Calculated properties

formula & symmetry & system & theory & result & experimental value \\
\hline
Nb2Si & P-62m & - & HSE06 & mean density of states in a window of roughly ±0.2 eV centred on E$_{F}$ 0.738 states/eV per atom & - \\
trigonal GaB$_{3}$N$_{3}$As & P3m1 & - & PBEsol & mean density of states in a window of roughly ±0.2 eV centred on E$_{F}$ 0.102 states/eV per atom; G$_{Hill}$ 113.4 GPa; isotropic Young's modulus in the Voigt–Reuss–Hill (VRH) scheme 289.5 GPa; elastic stiffness constant C$_{11}$ 331.0 GPa; elastic stiffness constant C$_{12}$ 168.3 GPa; elastic stiffness constant C$_{13}$ 96.17 GPa & - \\
cubic RuAl$_{3}$ & Pm$\bar{3}$n & - & HSE12s & mean density of states in a window of roughly ±0.2 eV centred on E$_{F}$ 0.321 states/eV per atom & - \\
tetragonal Ti$_{4}$AgZn & P4/mmm & - & rMS-RPBEl & mean density of states in a window of roughly ±0.2 eV centred on E$_{F}$ 0.661 states/eV per atom & - \\
tetragonal Ta$_{4}$CoP & I422 & - & r²SCAN & mean density of states in a window of roughly ±0.2 eV centred on E$_{F}$ 0.419 states/eV per atom; isotropically averaged Drude plasma energy 1.651 eV; ab-plane unscreened plasma frequency 1.506 eV; free-carrier plasma energy in the c direction 1.907 eV; bulk resistivity × MFP, directional mean 52.80 10⁻¹⁶ Ω m²; in-plane ρλ product 58.66 10⁻¹⁶ Ω m² & - \\
cubic LaCu$_{4}$Pd & F$\bar{4}$3m & in the LaPt$_{4}$Pd lattice & HISS & mean density of states in a window of roughly ±0.2 eV centred on E$_{F}$ 0.634 states/eV per atom & - \\
tetragonal Nb$_{2}$AlSb$_{3}$ & P$\bar{4}$m2 & - & HSE06 & mean density of states in a window of roughly ±0.2 eV centred on E$_{F}$ 0.186 states/eV per atom & - \\
cubic Nb$_{6}$PtGa & Pm$\bar{3}$ & - & HSE06 & mean density of states in a window of roughly ±0.2 eV centred on E$_{F}$ 1.134 states/eV per atom & - \\
L12 Ni3Ge & Pm-3m & +0.8% uniaxial strain along [111] & PBEsol & mean density of states in a window of roughly ±0.2 eV centred on E$_{F}$ 0.593 states/eV per atom; average v$_{F}$ 1.444 10⁵ m/s; strain-induced change in total energy 0.670 meV per atom; longitudinal stress in uniaxial tension (+) or compression (−) 2.415 GPa & - \\
beta-molybdenum digermanide & - & uniaxial strain ∥ [001]: -0.8% & HSE06 & mean density of states in a window of roughly ±0.2 eV centred on E$_{F}$ 0.062 states/eV per atom; strain-induced change in total energy 1.133 meV per atom; longitudinal stress in uniaxial tension (+) or compression (−) -3.116 GPa & - \\
Co2PdAl3 & P4/mmm & - & AM05 & mean density of states in a window of roughly ±0.2 eV centred on E$_{F}$ 0.386 states/eV per atom; G$_{Hill}$ 98.86 GPa; isotropic Young's modulus in the Voigt–Reuss–Hill (VRH) scheme 251.7 GPa; elastic stiffness constant C$_{11}$ 327.0 GPa; elastic stiffness constant C$_{12}$ 83.59 GPa; elastic stiffness constant C$_{13}$ 151.4 GPa & - \\
tetragonal CaYPt$_{2}$ & P4/mmm & uniaxial strain ∥ [001]: -0.75% & MS0 & mean density of states in a window of roughly ±0.2 eV centred on E$_{F}$ 0.411 states/eV per atom; average v$_{F}$ 7.301 10⁵ m/s; strain-induced change in total energy 0.212 meV per atom; longitudinal stress in uniaxial tension (+) or compression (−) -0.654 GPa & - \\
LaPdZn2Al & Imm2 & - & OFR2 & mean density of states in a window of roughly ±0.2 eV centred on E$_{F}$ 0.702 states/eV per atom & - \\
Mg5GaSn & P4/mmm & - & r²SCAN & mean density of states in a window of roughly ±0.2 eV centred on E$_{F}$ 0.265 states/eV per atom & - \\
orthorhombic NbIr$_{5}$ & Cmmm & - & r²SCAN & mean density of states in a window of roughly ±0.2 eV centred on E$_{F}$ 0.567 states/eV per atom & - \\
CaRh2 & Fd-3m & - & HSE06 & mean density of states in a window of roughly ±0.2 eV centred on E$_{F}$ 0.717 states/eV per atom & - \\
tetragonal LaAu$_{2}$Si$_{2}$ & I4/mmm & - & PBEsol & mean density of states in a window of roughly ±0.2 eV centred on E$_{F}$ 0.389 states/eV per atom; isotropically averaged Drude plasma energy 5.163 eV; ab-plane unscreened plasma frequency 5.615 eV; free-carrier plasma energy in the c direction 4.116 eV; bulk resistivity × MFP, directional mean 14.20 10⁻¹⁶ Ω m²; in-plane ρλ product 12.16 10⁻¹⁶ Ω m² & - \\
LaNiO3 & Imma & +2.25% shear strain between [010] and [001] & r2SCAN+SOC & mean density of states in a window of roughly ±0.2 eV centred on E$_{F}$ 0.289 states/eV per atom; strain-induced change in total energy 1.629 meV per atom; shear stress component 2.085 GPa & - \\
orthorhombic LaCoSi$_{2}$ & Cmcm & - & MS1 & mean density of states in a window of roughly ±0.2 eV centred on E$_{F}$ 0.466 states/eV per atom; spin polarisation in the vicinity of the Fermi level 24.16 %; largest on-site spin moment 0.667 μB & - \\
Hf2ZrN & Cmmm & - & HISS & mean density of states in a window of roughly ±0.2 eV centred on E$_{F}$ 0.318 states/eV per atom; average v$_{F}$ 5.160 10⁵ m/s & - \\
orthorhombic silicon(II) sulfide (SiS) & Cmc2$_{1}$ & +3% biaxial strain parallel to (010), zero out-of-plane strain & rVV10 & mean density of states in a window of roughly ±0.2 eV centred on E$_{F}$ 0.032 states/eV per atom; strain-induced change in total energy 15.81 meV per atom; avg. in-plane stress (+ = tension) 3.527 GPa & - \\
orthorhombic HfTi$_{2}$N$_{2}$ & Immm & - & r²SCAN & mean density of states in a window of roughly ±0.2 eV centred on E$_{F}$ 0.387 states/eV per atom & - \\
tetragonal Mg$_{2}$ScAg & P4mm & - & WC & mean density of states in a window of roughly ±0.2 eV centred on E$_{F}$ 0.601 states/eV per atom; average v$_{F}$ 4.512 10⁵ m/s & - \\
orthorhombic LaYPtCu & Amm2 & in the LaYPtPd lattice & HSEsol & mean density of states in a window of roughly ±0.2 eV centred on E$_{F}$ 0.601 states/eV per atom; average v$_{F}$ 4.690 10⁵ m/s & - \\
cubic Ni$_{3}$InC & Pm$\bar{3}$m & - & WC & mean density of states in a window of roughly ±0.2 eV centred on E$_{F}$ 0.443 states/eV per atom & - \\
FeCd2Ag & P4/mmm & +1% biaxial strain in the (001) plane & PBEsol & mean density of states in a window of roughly ±0.2 eV centred on E$_{F}$ 0.583 states/eV per atom; average v$_{F}$ 5.077 10⁵ m/s; spin polarisation in the vicinity of the Fermi level -43.96 %; largest on-site spin moment 2.638 μB; strain-induced change in total energy 0.228 meV per atom; avg. in-plane stress (+ = tension) 0.512 GPa & - \\
cubic HfMoZn$_{4}$ & F$\bar{4}$3m & - & AM05 & mean density of states in a window of roughly ±0.2 eV centred on E$_{F}$ 0.489 states/eV per atom & - \\
hexagonal Mo$_{4}$AlGeC$_{2}$ & P$\bar{6}$m2 & - & r2SCAN+SOC & mean density of states in a window of roughly ±0.2 eV centred on E$_{F}$ 0.542 states/eV per atom & - \\
tetragonal V$_{2}$Co & I4/mcm & in the Ta$_{2}$Co lattice & BLYP & mean density of states in a window of roughly ±0.2 eV centred on E$_{F}$ 1.728 states/eV per atom & - \\
SrRhIrGe2 & I-4m2 & - & WC & mean density of states in a window of roughly ±0.2 eV centred on E$_{F}$ 0.288 states/eV per atom & - \\
orthorhombic HfNb$_{2}$Mo$_{3}$ & Cmmm & - & r2SCAN+D3(BJ)+SOC & mean density of states in a window of roughly ±0.2 eV centred on E$_{F}$ 0.851 states/eV per atom & - \\
tetragonal dimanganese arsenide (Mn$_{2}$As) & P4/nmm & - & r²SCAN & mean density of states in a window of roughly ±0.2 eV centred on E$_{F}$ 0.515 states/eV per atom; spin polarisation in the vicinity of the Fermi level -6.70 %; largest on-site spin moment 4.009 μB & ordered moment 3.7 μB (Cu2Sb (C38) type, for Mn, 298 K, A site, neutron diffraction) \\